DFT results

Formula  Space group  System  Theory  Remark  Result
Ca3PbF8  Pm-3m  +1.6% biaxial strain in the (001) plane, other dimensions held  PET-OMAD-S (machine-learned potential)  -  strain energy 4.227 meV/atom; mean in-plane stress σ_∥ (positive = tensile) 2.867 GPa
α-germanium(II) telluride  R3m  [112̄0] axis strained by +3%, remaining dimensions unchanged  DFT-r2SCAN  -  strain energy 6.554 meV/atom; axial stress under uniaxial loading (tensile positive) 2.560 GPa
chalcopyrite magnesium silicon diphosphide  -  [110] axis strained by +2%, remaining dimensions unchanged  DFT-PBEsol  -  strain energy 3.146 meV/atom; axial stress under uniaxial loading (tensile positive) 2.409 GPa
triclinic CsYIn₂I₄Br₂  P1  uniaxial [001] strain of +2%  DFT-PBEsol  -  strain energy 0.334 meV/atom; axial stress under uniaxial loading (tensile positive) 0.122 GPa
orthorhombic Hf₃TiIn  Imm2  uniaxial [100] strain of +1%  MACE-MPA-0 (machine-learned potential)  -  strain energy 0.463 meV/atom; axial stress under uniaxial loading (tensile positive) 0.679 GPa
3C-carborundum  -  shear strain of +0.75% between the [110] and [001] directions  PET-MAD-S 1.6 (machine-learned potential)  -  strain energy 0.443 meV/atom; tangential stress 1.769 GPa
tetragonal AgHg₂InS₄  I4̄2m  uniaxial [001] strain of +2%  r2SCAN+SOC  -  strain energy 0.748 meV/atom; axial stress under uniaxial loading (tensile positive) 0.491 GPa
tetragonal Fe₄HfSi₃  P4/mmm  -2% (001) biaxial strain  MS-PBEl  -  strain energy 14.72 meV/atom; mean in-plane stress σ_∥ (positive = tensile) -10.21 GPa
rhombohedral GaBAs₂  R3m  -0.5% (101̄0) biaxial strain  PET-OMat-S (machine-learned potential)  -  strain energy 0.599 meV/atom; mean in-plane stress σ_∥ (positive = tensile) -1.004 GPa
rhombohedral Rb₂K₂BeAsP  R3m  uniaxial [112̄0] strain of -1%  DFT-r2SCAN  -  strain energy 0.271 meV/atom; axial stress under uniaxial loading (tensile positive) -0.246 GPa
SO3  P21/c  +3% biaxial strain in the (010) plane  rVV10  -  strain energy 2.018 meV/atom; mean in-plane stress σ_∥ (positive = tensile) 0.724 GPa
rhombohedral tetraarsenic triselenide (As₄Se₃)  R3̄m  uniaxial [11̄00] strain of +0.75%  BEEF-vdW  -  strain energy 0.305 meV/atom; axial stress under uniaxial loading (tensile positive) 0.525 GPa
trigonal Rb₂LiIrBr₆  P3̄m1  -2.4% (112̄0) biaxial strain  r2SCAN+SOC  -  strain energy 3.252 meV/atom; mean in-plane stress σ_∥ (positive = tensile) -0.747 GPa
Ba2HfS4  I4/mmm  -2.25% biaxial strain in the (001) plane, other dimensions held  DFT-PBEsol  -  strain energy 14.54 meV/atom; mean in-plane stress σ_∥ (positive = tensile) -4.139 GPa
tetragonal BeCN₂  I4̄m2  +3% (001) biaxial strain  optB86b-vdW  -  strain energy 9.007 meV/atom; mean in-plane stress σ_∥ (positive = tensile) 5.015 GPa
tetragonal Nb₄Mo  I4/m  -0.5% (001) biaxial strain  PET-OMAD-S (machine-learned potential)  -  strain energy 0.664 meV/atom; mean in-plane stress σ_∥ (positive = tensile) -1.250 GPa
Ruddlesden-Popper Ba₂ZrO₄  -  shear strain of +6.75% between the [110] and [001] directions  rigid-ion Morse (force field)  -  strain energy 7.338 meV/atom; tangential stress 2.089 GPa
hexagonal CuZnAs  P6₃mc  +0.8% (112̄0) biaxial strain  HSE12s  -  strain energy 0.872 meV/atom; mean in-plane stress σ_∥ (positive = tensile) 0.915 GPa
Mn2CoGa  F-43m  +2.4% biaxial strain in the (111) plane  SevenNet-l3i5 (machine-learned potential)  -  strain energy 6.912 meV/atom; mean in-plane stress σ_∥ (positive = tensile) 3.869 GPa
orthorhombic Si₂Ge₃C  Imm2  +1% (001) biaxial strain  DFT-HSE06  -  strain energy 2.182 meV/atom; mean in-plane stress σ_∥ (positive = tensile) 1.936 GPa
orthorhombic Hg₄ZnSe₂Te₃  Imm2  shear strain of +1.5% between the [001] and [010] directions  rev-vdW-DF2  -  strain energy 0.392 meV/atom; tangential stress 0.261 GPa
hexagonal CsY₂TlSe₄  P6̄m2  uniaxial [0001] strain of -1%  PET-MAD-S 1.6 (machine-learned potential)  -  strain energy 0.569 meV/atom; axial stress under uniaxial loading (tensile positive) -0.587 GPa
trigonal Ti₂Sn₃S₇Se₃  P3m1  uniaxial [112̄0] strain of +0.75%  r2SCAN+D3(BJ)  doubtful  strain energy 0.482 meV/atom; axial stress under uniaxial loading (tensile positive) 0.912 GPa
tetragonal Al₂GeS  I4̄2d  -1.5% (110) biaxial strain  SevenNet-l3i5 (machine-learned potential)  -  strain energy 2.917 meV/atom; mean in-plane stress σ_∥ (positive = tensile) -1.359 GPa